First-principles data

beta-Ga2O3, O-site S next to Ga-site Be, charge +3, at a 6-fold site of Ga and a 4-fold site of O, C1 but nearly Cs symmetry, local vibrational mode: the highest of 3; r²SCAN (remark: its lab check passed, but had no case like this; the structure may be metastable in r2SCAN); ν_harm: 919 cm⁻¹; harmonic frequency with ³⁴S substituted for the defect's ³²S: 913 cm⁻¹; harmonic LVM frequency with one ¹⁶O located 1.58 Å from the defect S replaced by ¹⁸O: 907 cm⁻¹
gaseous SbOF⁺, doublet, cation of: fluorooxoantimony; ωB97X-D3(BJ); harm. freq. (mode 1/3, ascending): 202 cm⁻¹; harm. freq. (mode 2/3, ascending): 706 cm⁻¹; harm. freq. (mode 3/3, ascending): 736 cm⁻¹
corundum (Al2O3), O-site C next to O-site C, charge -2, C1 symmetry, local vibrational mode: the 2nd highest of 2 found about its light atoms, shared by the defect's C and C; r²SCAN (remark: its lab check passed, but had no case like this); ν_harm: 967 cm⁻¹; ω_harm (both defect ¹²C → ¹³C): 942 cm⁻¹
OH-terminated amorphous SiO2 (4.1 OH nm⁻²), band of the symmetric C-H stretch of CH3 bonded to Si (2 modes per cell) at the reacting site after the step O-H* + O-SiMe2(NMe2)* → (O)2SiMe2* + HNMe2 (earlier: SiMe2(NMe2)2 binds at O-H and loses NMe2 as HNMe2), 1.5 nm² cell; GGA-PBEsol (remark: such values missed their lab check in r2SCAN+rVV10; one small patch, and a learned potential made the glass; the product may have lower forms); harmonic freq. (intensity-weighted avg.): 2956 cm⁻¹
β-Si3N4(0001) with 6.0 Si-H and 6.0 NH per nm², band of the N-H stretch of NH bonded to two Si (9 modes per cell), 1.5 nm² cell; r2SCAN+rVV10 (remark: such values missed their lab check in r2SCAN+rVV10); harmonic freq. (intensity-weighted avg.): 3536 cm⁻¹; anharmonic wavenumber ν̃_anh (Morse approximation): 3378 cm⁻¹; harmonic frequency with H replaced by D: 2584 cm⁻¹
H-passivated Si0.5Ge0.5(100)-2×1 surface with one H atom per dimer atom, band of the bend of SiH bonded to two Ge and Si (mixed with the bend of SiH bonded to three Ge; 5 modes per cell), 1.2 nm² cell; GGA-PBEsol (remark: one random arrangement of the alloy); harmonic freq. (intensity-weighted avg.): 582 cm⁻¹
hydroxylated monoclinic HfO2(-111) slab carrying 2.3 bridging and 2.3 terminal OH groups per square nanometer, band of the bend of OH bonded to Hf (3 modes per cell), 1.3 nm² cell; rev-vdW-DF2 (remark: such values missed their lab check in r2SCAN+rVV10); harmonic freq. (intensity-weighted avg.): 681 cm⁻¹
gaseous YI3, name: yttrium triiodide; ωB97X-D3(BJ); harm. freq. (mode 1/6, ascending): 32 cm⁻¹; harm. freq. (mode 2/6, ascending): 38 cm⁻¹; harm. freq. (mode 3/6, ascending): 41 cm⁻¹; harm. freq. (mode 4/6, ascending): 158 cm⁻¹; harm. freq. (mode 5/6, ascending): 270 cm⁻¹; harm. freq. (mode 6/6, ascending): 270 cm⁻¹